Simulation summary

- the gas-phase dissociative electron attachment e⁻ + dmp → (CH3)2NCH2CH2⁻ + CH2, parent molecule: 3-dimethylaminopropyl radical: ωB97M-V//ωB97X-D3(BJ) (remark: not checked against measurements) thermochemical threshold energy at 0 K 4.00 eV
- ZnF2 on W(110): RPBE//rev-vdW-DF2 (remark: the same calculation in rev-vdW-DF2 missed its lab check on binding energies; an adsorbate has partly split; some starts fell apart, so it may be short-lived) harmonic free energy of adsorption at 10 Pa (200 °C) -0.78 eV, harmonic free energy of adsorption at 10 Pa (300 °C) -0.56 eV, harmonic free energy of adsorption at 10 Pa (400 °C) -0.35 eV
- homonuclear pair of neutral silicon atoms in isolation, lowest electronic state found, relative to the separate atoms: scalar-relativistic PBE0 (remark: not checked against measurements) interaction energy (0.125 Å apart) 10026.5 eV, interaction energy (0.15 Å apart) 7375.5 eV, interaction energy (0.2 Å apart) 4318.3 eV, interaction energy (0.25 Å apart) 2713.3 eV, interaction energy (0.3 Å apart) 1812.8 eV, interaction energy (0.35 Å apart) 1281.9 eV
- the aqueous cleavage of the Si-N bond of SiF3-N(SiH3)2 (a cluster model of silicon nitride) by H2F3⁻, 3 further explicit waters, etchant at 1 mol/L, associative path: LC-ωPBE-D3(BJ)/SMD//B3LYP-D4 (remark: this method missed its lab check; ωB97M-V's Si-N barriers are far below those from measured etch rates) Gibbs energy barrier at 25 °C (largest rise from the reactants or any minimum reached first) 36.6 kJ/mol, log10 of the Eyring rate per bond in s⁻¹ (25 °C, 1 mol/L of etchant) 6.4
- solid Ga2(C2H4S2)2(Me)2 (C2H4S2 has SMILES [S-]CC[S-]), molecular crystal, space group P-1, 1 formula unit per primitive cell: r²SCAN-D4//rev-vdW-DF2 (remark: the same calculation in rev-vdW-DF2 missed its lab check on differences between like compounds; melting and decomposition are ignored; this method overstates metal-organics' vapor pressures, on average over tenfold; a free molecule has an imaginary mode) log10 of the vapor pressure in Pa (25 °C) -5.0, log10 of the vapor pressure in Pa (125 °C) 0.5, log10 of the vapor pressure in Pa (175 °C) 2.3, log10 of the vapor pressure in Pa (225 °C) 3.7, sublimation temperature at a vapor pressure of 1 Torr 443 K
- a free-standing (10-10) film of 2 cation layers cut from wurtzite (P63mc) AlN, bare: r²SCAN+rVV10 (remark: the same calculation in HSE06 missed its lab check; it may have no barrier to the lower form; only metastable; the k-mesh can miss a band edge) ionisation energy (from the bulk band edge, mean of both faces) 6.22 eV
- wurtzite-phase Al0.67Sc0.33N(0001) layer between two aluminum (111) contacts held at the same potential, 8 cation planes thick, ordered alloy with zigzag chains of the rarer cation, fcc Al strained to fit the film, abrupt single-domain model, with 1/3 H added for each outermost cation at its top interface, polarized away from the top interface: LDA on r²SCAN+rVV10 geometries (remark: not checked against measurements; an electrode reconstructed; an electrode reconstructed in the reference capacitor) shift of the top interface's electron barrier from the stoichiometric interface's 0.05 eV
- m-zirconium dioxide, Sb substitutional on Zr, charge -1, atom: O with 2 Zr at 2.08 to 2.11 Å and 1 Sb at 2.09 Å, 2.1 Å from the defect: PBEsol ΔSCF on r²SCAN geometries (remark: such values missed their lab check) core-level O 1s binding-energy shift (relative to the same site in the perfect crystal) -0.02 eV, core-level O 1s binding-energy shift (relative to the mean over O's sites in the perfect crystal) -0.24 eV
- gas-phase dissociative ionization e⁻ + acnac → CH3C(O)CHC(CH3)N⁺ (rearranged) + CH3 + 2 e⁻, parent molecule: the neutral radical of the 4-methylamino-3-penten-2-onato ligand: r²SCAN-D4//ωB97X-D3(BJ) (remark: not checked against measurements) thermochemical threshold energy at 0 K 8.57 eV
- orthorhombic (Pca2_1) ZrO2(001) ferroelectric capacitor with Hf-terminated HfN(111) electrodes at zero bias, 8 cation planes thick, rock-salt HfN strained to fit the film, abrupt single-domain model, polarization counted from cubic fluorite, at the interface that the polarization points toward: r²SCAN+rVV10 (remark: not checked against measurements; the film reconstructed here) distance from the film's outermost cations to the electrode's first plane 2.72 Å, buckling of the electrode's first plane 0.30 Å, Bader charge of the nearer half of the electrode 5.15 e/nm², mean Bader charge of the film's outermost O -1.40 e, greatest height of the film's O beyond its outermost cations 1.44 Å
- self-trapped holes (a peroxide at charge +2) in amorphous In-Ga-Zn oxide (In:Ga:Zn = 1:3:2), on atoms within a few Å of an O site at the top of the valence band, originally bonded to Ga at 1.91 Å, Zn at 1.94 Å, In at 2.02 Å, Fermi level at the conduction band minimum, against the perfect film: DD-PBE0 (remark: a learned potential made the glass; not checked against measurements, and a related check on crystals missed; a single hole may be bound too weakly; one site in one model) formation energy (charge +1) 3.17 eV
- wurtzite gallium(III) nitride, nitrogen–gallium divacancy, charge -1, spin 1/2, about C1 symmetry, nucleus: Ga with 4 N at 1.93 to 1.95 Å, 1.93 Å from the atom with the most spin: PBEsol on HSE06 geometries quadrupole coupling eQVzz/h of ⁶⁹Ga -9.52 MHz, net spin on the atom (in its Voronoi cell) 0.001 electrons
- Pt5InAs (P4/mmm), r2SCAN structure: r²SCAN + Boltzmann transport with a constant mean free path (remark: this method missed its lab check; a component's sign depends on the scattering that is assumed; the bands' parts of the mean Hall coefficient nearly cancel, so unequal scattering could change even its sign) ordinary weak-field Hall coefficient at 295 K (negative if electron-like) (field along a) -2.30 ×10⁻¹⁰ m³/C, ordinary weak-field Hall coefficient at 295 K (negative if electron-like) (field along c) 15.3 ×10⁻¹⁰ m³/C, ordinary weak-field Hall coefficient at 295 K (negative if electron-like) (averaged over directions) 3.56 ×10⁻¹⁰ m³/C
- cleavage of OH* to H* + O* on Ru(0001) with a preadsorbed I adlayer of areal density 5.9 nm⁻², 1.02 nm² cell: harmonic transition-state theory on RPBE//rev-vdW-DF2 log10 of the forward rate constant in s⁻¹ (200 °C) -0.8, log10 of the forward rate constant in s⁻¹ (300 °C) 1.5, log10 of the forward rate constant in s⁻¹ (400 °C) 3.1, log10 of the backward rate constant in s⁻¹ (300 °C, per site at unit coverages) 1.7
- clean TiN(100) surface, reaction [CH3O]* + Ru(PhEt)(Et-chd) → [CH3O]Ru(PhEt)* + Et-chd (Ru(PhEt)(Et-chd) = (1-ethyl-1,4-cyclohexadiene)(ethylbenzene)ruthenium) at a full inhibitor layer of trimethoxy(propyl)silane (bound by Si(nPr)(OMe)3 → SiC5H13O2* + CH3O*; 1.7 per nm²), 1.78 nm² cell, gas at 10 Pa: transition-state theory on optB88-vdW//r²SCAN+rVV10 (remark: not checked against measurements; a spectator ligand has slipped on or left its metal; from a constrained structure, not a true saddle; its electronic state is in doubt; with estimated vibrations) Arrhenius activation energy of the reaction from the adsorbed state (250 °C) 2.38 eV, log10 of the rate constant of the reaction from the adsorbed state in s⁻¹ (250 °C) -9.0
- reaction NH3* + O* → NH2* + OH* on the Mo(110) surface: harmonic transition-state theory on RPBE//rev-vdW-DF2 (remark: the barrier may be too low, as DFT didn't follow the whole path; a lower minimum lies just before the saddle) log10 of the forward rate constant in s⁻¹ (200 °C, per site at unit coverages) 2.0, log10 of the forward rate constant in s⁻¹ (300 °C, per site at unit coverages) 3.8, log10 of the forward rate constant in s⁻¹ (400 °C, per site at unit coverages) 5.0
- coincidence interface of Rh(111) with N-terminated WC-type TaN(0001), matched at 16:13 surface cells, rotated by 13.9°, TaN strained by 1.5% and 1.5%: r2SCAN (remark: this method missed its lab check; an idealized interface; the parted face is only metastable) work of adhesion 2.57 J/m²
- amorphous indium gallium zinc oxide with an atomic ratio of In:Ga:Zn = 5:1:3, Zn atom (bonded to 4 O; 3.96 Å from the defect) at interstitial H (charge -1; as H on metal; nearest metals Zn at 1.7 Å, Ga at 1.7 Å, Zn at 2.8 Å, Zn at 2.9 Å and Ga at 3.1 Å): HSE06 on r²SCAN geometries (remark: such values missed their lab check; a learned potential made the glass; usually not the lowest form at this charge; includes a lasting rearrangement of the glass; the sign means little, as η is near 1) quadrupole coupling C_Q of ⁶⁷Zn -16.5 MHz
- amorphous indium gallium zinc oxide with an atomic ratio of In:Ga:Zn = 2:1:2, O atom (bonded to 1 Ga and 3 Zn; 2.48 Å from the defect) at an O vacancy (charge +2; the missing O was bonded to 1 Ga and 3 Zn; nearest metals Ga at 2.1 Å, Zn at 2.2 Å, Zn at 2.3 Å, Zn at 2.7 Å and Zn at 3.2 Å): r2SCAN (remark: such values missed their lab check; a learned potential made the glass; includes a lasting rearrangement of the glass) quadrupole coupling C_Q of ¹⁷O -2.65 MHz, field-gradient asymmetry η 0.62
- the aqueous equilibrium [Cd(H2O)7]²⁺ + Cl⁻ ⇌ [CdCl(H2O)5]⁺ + 2 H2O: ωB97M-V/SMD//B3LYP-D4 with 12 explicit outer waters plus a DLPNO-CCSD(T) correction found without them (remark: the same calculation in ωB97M-V/SMD missed its lab check; the method's mean absolute error on like measurements is 2.3 log units) log10 of the binding constant at 25 °C 5.6
- Al(CH3)3 on a clean NiO(100) slab, coverage 0.73 per nm², intact: r²SCAN+rVV10 (remark: not checked against measurements; no Hubbard U; counts from the monomer, though the vapour can be largely dimers) adsorption energy (negative if bound) -2.37 eV
- the gas-phase reaction InH2(NH2) → InH + NH3: PBE0-D3(BJ) (remark: not checked against measurements) reaction enthalpy at 298 K 21.9 kJ/mol, reaction entropy at 298 K and 1 bar 118 J/(mol K)
- amorphous InGaZnO4, O atom (bonded to 3 In and 1 Ga; 3.34 Å from the defect) at an O vacancy holding two H (charge +2; as one H on metal and a hydroxyl; the missing O was bonded to 3 In; nearest metals In at 2.0 Å, In at 2.1 Å, In at 2.3 Å, Zn at 3.1 Å and In at 3.2 Å): r2SCAN (remark: such values missed their lab check; a learned potential made the glass) quadrupole coupling C_Q of ¹⁷O 2.59 MHz, field-gradient asymmetry η 0.15
- the aqueous conversion of [Ni(OH)3(H2O)3]⁻ (octahedral, triplet) to [Ni(OH)3(H2O)2]⁻ (square pyramidal, triplet), balanced by liquid water: ωB97M-V/SMD//B3LYP-D4 with 12 explicit outer waters and a learned potential's vibrations (remark: not checked against measurements; unsure by about 10 kJ/mol) standard Gibbs energy change at 25 °C 37.0 kJ/mol
- amorphous SiO2 surface bearing 4.1 OH groups per nm², (benzene)(1,3-cyclohexadiene)ruthenium adsorbed on a full inhibitor layer of acetic acid (bound by AcOH + OH* → C2H3O2* + H2O; 3.4 per nm²), 1.45 nm² cell: transition-state theory on optB88-vdW//r²SCAN+rVV10 (remark: not checked against measurements; one patch of a glass that a learned potential made; the slab has a lower form; with estimated vibrations) Arrhenius activation energy of molecular desorption (250 °C) 0.85 eV, log10 of the rate constant of molecular desorption in s⁻¹ (150 °C) 7.8, log10 of the rate constant of molecular desorption in s⁻¹ (250 °C) 9.7, log10 of the rate constant of molecular desorption in s⁻¹ (350 °C) 11.0
- Hf0.5Zr0.5O2:Sc (Pca2₁, 6.25% cation-site substitution, 1.56% of O sites vacant for charge balance), (001) film at -1% biaxial strain, one quasi-random Hf15Zr15Sc2O63 cell, uniform polarization reversal with the polar and spacer layers swapping roles: r²SCAN+rVV10 volume per cation site (at the transition state) 33.04 Å³, calculated band gap (at the transition state) 4.29 eV
- MnCl2(10-14), reaction Mn* + 2 Cl* + Hacac(g) → Mn vacancy + MnCl(acac)(g) + HCl(g) at a top Mn atom (originally bonded to 5 Cl), 1.58 nm² cell: ωB97M-V//r²SCAN+rVV10 (remark: r2SCAN+rVV10 missed its lab check on which materials etch) overall reaction energy per atom removed 2.84 eV
- clean (010)-oriented β-Ga2O3 slab, reaction Ga* + 3 HCl(g) + PMe3(g) → Ga vacancy holding 3 H + GaCl3(PMe3)(g) at a top Ga atom (originally bonded to 3 O), 1.37 nm² cell: HSE06-D3(BJ)//r²SCAN+rVV10 (remark: not checked against measurements; the surface is metastable, as it has a lower form) overall reaction energy per atom removed -5.67 eV
- gaseous AsCl2(SMe)⁻, doublet, anion of: dichloro(methanethiolato)arsine: ωB97X-D3(BJ) zero-point energy 1.122 eV, lowest harmonic wavenumber 28 cm-1, highest harmonic wavenumber 3186 cm-1
- fluorinated wurtzite ZnO(10-10), with 11.9 F per nm², C atom (in CHO2; bonded to H and 2 O) of reacted HCOOH (split into CHO2 (on Zn) and H (on O)), coverage 0.75 per nm²: r²SCAN ΔSCF on r²SCAN+rVV10 geometries (remark: not checked against measurements; the surface is metastable, as it has a lower form; other products may be lower) initial-state part of the C 1s shift (relative to C bonded to H and 2 O in gaseous HCOOH) 1.46 eV
- monoclinic HfO2(001) on amorphous SiO2, added Hf atom (bonded to 5 O at 1.91 to 2.16 Å; 1.4 Å into the amorphous SiO2 from the interface) at interstitial Hf (charge +4; 1.4 Å into the amorphous SiO2 from the interface) in a stack: HSE06 ΔSCF (remark: atoms' shifts narrowly missed their lab check; one small model of the interface; includes a wider rearrangement of the stack; atoms move off their sites; the frozen core made Hf's shifts 21% too large in test molecules; includes this model's interface dipole) core-level Hf 4f binding-energy shift (relative to the mean line inside the monoclinic HfO2 without the defect) 1.90 eV
- HF/GaSb(110), clean surface, coverage 0.63 per nm², intact: r²SCAN+rVV10 net Bader charge on the adsorbate -0.08 e, vacuum level shift on adsorption 0.03 eV